1. gas-phase dissociation NbF5(NCMe) → NbF4(NCMe) + F, NCMe: acetonitrile: B2GP-PLYP-D3(BJ)//ωB97X-D3(BJ) (remark: not checked against measurements) bond dissociation energy at 0 K 5.34 eV
2. removal of CO from gaseous HfCl4(CO) to leave HfCl4: CCSD(T)//ωB97X-D3(BJ) (remark: not checked against measurements) bond dissociation energy at 0 K 0.22 eV
3. gas-phase dissociation Fe(CO)4(NMe3) → Fe(CO)4 + NMe3: ωB97M-V//ωB97X-D3(BJ) (remark: not checked against measurements; the double hybrid and the other functionals disagree; a ground state's spin is unsure) bond dissociation energy at 0 K 1.03 eV
4. gas-phase GaCl2(hfac) → GaCl2 + hfac, hfac: hexafluoroacetylacetonato: PBE0-D3(BJ)//ωB97X-D3(BJ) (remark: not checked against measurements) bond dissociation energy at 0 K 4.30 eV
5. gas-phase dissociation Hf(OMe)4(OMe2) → Hf(OMe)4 + Me2O: ωB97M-V//ωB97X-D3(BJ) (remark: not checked against measurements) bond dissociation energy at 0 K 0.50 eV
6. gas-phase dissociation RhCp(C2H4) → RhCp + C2H4: CCSD(T)//ωB97X-D3(BJ) (remark: not checked against measurements; some of this molecule's thresholds have a large triples correction) bond dissociation energy at 0 K 2.01 eV
7. gas-phase dissociation SbCl2(OiPr) → SbCl(OiPr) + Cl: r²SCAN-D4//ωB97X-D3(BJ) (remark: not checked against measurements) bond dissociation energy at 0 K 3.58 eV
8. gas-phase dissociation Ti(CH2Ph)Cl3 → Ti(CH2Ph)Cl2 + Cl: PBE0-D3(BJ)//ωB97X-D3(BJ) (remark: not checked against measurements) bond dissociation energy at 0 K 3.82 eV
9. gas-phase dissociation CrO2(OiPr)2 → CrO(OiPr)2 + O: B2GP-PLYP-D3(BJ)//ωB97X-D3(BJ) (remark: not checked against measurements; the double hybrid and the other functionals disagree; spin-contaminated) bond dissociation energy at 0 K 6.42 eV
10. gas-phase dissociation Nb(O)HEt2 → NbHEt2 + O: B2GP-PLYP-D3(BJ)//ωB97X-D3(BJ) (remark: not checked against measurements) bond dissociation energy at 0 K 8.00 eV
11. the gas-phase dissociation AsCl2(OiPr) → AsCl(OiPr) + Cl: B2GP-PLYP-D3(BJ)//ωB97X-D3(BJ) (remark: not checked against measurements) bond dissociation energy at 0 K 3.36 eV
12. gas-phase dissociation Pt(CO)3(PMe3) → Pt(CO)2(PMe3) + CO: ωB97M-V//ωB97X-D3(BJ) (remark: not checked against measurements) bond dissociation energy at 0 K 0.72 eV